Simulation summary

chalcopyrite InGaSb₂ by r2SCAN meta-GGA => density 5.578 g/cm³, mean distance to the nearest neighbour 2.706 Å, lattice constant a 6.354 Å, lattice constant c 12.63 Å, mean distance from Sb to its 4 nearest neighbours 2.748 Å
trigonal Ga₂C (P-3m1), on the lattice of Al2C by DFT (PBEsol) => resistivity times mean free path, ρλ (in the basal plane) 11.61 10⁻¹⁶ Ω m², resistivity times mean free path, ρλ (along c) 12.73 10⁻¹⁶ Ω m²